* LaMn2AuTe2O12 in P-1: r²SCAN+U formation enthalpy -1.7 eV/atom
* Sc8RuPd5CuAu in P4/nmm: r2SCAN density 7.31 g/cm³, energy above the convex hull of competing phases 22 meV per atom, cohesive energy (E_coh) 4.93 eV/atom, DOS at EF 0.56 per eV per atom
* Zr2GeO6 in C2/c, (31-3) surface: r2SCAN surface energy σ 1.3 J m-2
* MgMnSc4Se8 in F-43m, (110) surface: r2SCAN (remark: on (110), N next to Sc, H to Se) dissociative chemisorption energy of NH3 with fragments on neighbouring sites at the r²SCAN level -0.56 eV